Simulation summary

G0W0@ωB97X-D3(BJ)//ωB97X-D3(BJ) predicts that gaseous NiCl2(cod) (name: dichloro(1,5-cyclooctadiene)nickel) (remark: not checked against measurements) has a negative of the energy of occupied level 19 relative to vacuum, counted from the highest, degenerate levels grouped of 13.4 eV, a negative of the energy of occupied level 20 relative to vacuum, counted from the highest, degenerate levels grouped of 13.4 eV, a negative of the energy of occupied level 21 relative to vacuum, counted from the highest, degenerate levels grouped of 13.5 eV, a negative of the energy of occupied level 22 relative to vacuum, counted from the highest, degenerate levels grouped of 13.5 eV, a negative of the energy of occupied level 23 relative to vacuum, counted from the highest, degenerate levels grouped of 13.8 eV and a negative of the energy of occupied level 24 relative to vacuum, counted from the highest, degenerate levels grouped of 13.9 eV.

G0W0@ωB97X-D3(BJ)//ωB97X-D3(BJ) predicts that gaseous NbCl5(PMe3) (name: pentachloro(trimethylphosphine)niobium) (remark: not checked against measurements) has a negative of the energy of occupied level 19 relative to vacuum, counted from the highest, degenerate levels grouped of 25.1 eV.

G0W0@ωB97X-D3(BJ)//ωB97X-D3(BJ) predicts that gaseous MoCl5(NCO) (name: pentachloro(isocyanato)molybdenum) (remark: not checked against measurements) has a negative of the energy of occupied level 19 relative to vacuum, counted from the highest, degenerate levels grouped of 29.4 eV and a negative of the energy of occupied level 20 relative to vacuum, counted from the highest, degenerate levels grouped of 35.2 eV.

G0W0@ωB97X-D3(BJ)//ωB97X-D3(BJ) predicts that gaseous Cu(dmap)2 (name: bis(1-dimethylamino-2-propoxo)copper) (remark: not checked against measurements) has a negative of the energy of occupied level 19 relative to vacuum, counted from the highest, degenerate levels grouped of 11.9 eV, a negative of the energy of occupied level 20 relative to vacuum, counted from the highest, degenerate levels grouped of 12.3 eV, a negative of the energy of occupied level 21 relative to vacuum, counted from the highest, degenerate levels grouped of 12.3 eV, a negative of the energy of occupied level 22 relative to vacuum, counted from the highest, degenerate levels grouped of 12.3 eV, a negative of the energy of occupied level 23 relative to vacuum, counted from the highest, degenerate levels grouped of 12.4 eV and a negative of the energy of occupied level 24 relative to vacuum, counted from the highest, degenerate levels grouped of 12.4 eV.

G0W0@ωB97X-D3(BJ)//ωB97X-D3(BJ) gives gaseous Cu(acac)(py) (name: (acetylacetonato)(pyridine)copper) (remark: not checked against measurements) a negative of the energy of occupied level 19 relative to vacuum, counted from the highest, degenerate levels grouped of 15.3 eV, a negative of the energy of occupied level 20 relative to vacuum, counted from the highest, degenerate levels grouped of 15.6 eV, a negative of the energy of occupied level 21 relative to vacuum, counted from the highest, degenerate levels grouped of 16.7 eV, a negative of the energy of occupied level 22 relative to vacuum, counted from the highest, degenerate levels grouped of 16.7 eV, a negative of the energy of occupied level 23 relative to vacuum, counted from the highest, degenerate levels grouped of 16.9 eV and a negative of the energy of occupied level 24 relative to vacuum, counted from the highest, degenerate levels grouped of 18.4 eV.

G0W0@ωB97X-D3(BJ)//ωB97X-D3(BJ) gives gaseous MoO2Cl2(OMe2) (name: dichloro(dimethyl ether)dioxomolybdenum) (remark: not checked against measurements) a negative of the energy of occupied level 19 relative to vacuum, counted from the highest, degenerate levels grouped of 24.4 eV, a negative of the energy of occupied level 20 relative to vacuum, counted from the highest, degenerate levels grouped of 24.9 eV, a negative of the energy of occupied level 21 relative to vacuum, counted from the highest, degenerate levels grouped of 28.5 eV and a negative of the energy of occupied level 22 relative to vacuum, counted from the highest, degenerate levels grouped of 33.1 eV.

G0W0@ωB97X-D3(BJ)//ωB97X-D3(BJ) gives gaseous MoOCl(NMe2) (name: chloro(dimethylamido)oxomolybdenum) (remark: not checked against measurements; a ground state's spin is unsure) a negative of the energy of occupied level 19 relative to vacuum, counted from the highest, degenerate levels grouped of 16.3 eV, a negative of the energy of occupied level 20 relative to vacuum, counted from the highest, degenerate levels grouped of 16.7 eV, a negative of the energy of occupied level 21 relative to vacuum, counted from the highest, degenerate levels grouped of 20.8 eV, a negative of the energy of occupied level 22 relative to vacuum, counted from the highest, degenerate levels grouped of 23.7 eV, a negative of the energy of occupied level 23 relative to vacuum, counted from the highest, degenerate levels grouped of 23.9 eV and a negative of the energy of occupied level 24 relative to vacuum, counted from the highest, degenerate levels grouped of 27.7 eV.

G0W0@ωB97X-D3(BJ)//ωB97X-D3(BJ) predicts that gaseous WF5(OSiMe3) (name: pentafluoro(trimethylsiloxo)tungsten) (remark: not checked against measurements) has a negative of the energy of occupied level 19 relative to vacuum, counted from the highest, degenerate levels grouped of 22.9 eV, a negative of the energy of occupied level 20 relative to vacuum, counted from the highest, degenerate levels grouped of 23.8 eV, a negative of the energy of occupied level 21 relative to vacuum, counted from the highest, degenerate levels grouped of 31.0 eV, a negative of the energy of occupied level 22 relative to vacuum, counted from the highest, degenerate levels grouped of 36.3 eV and a negative of the energy of occupied level 23 relative to vacuum, counted from the highest, degenerate levels grouped of 37.1 eV.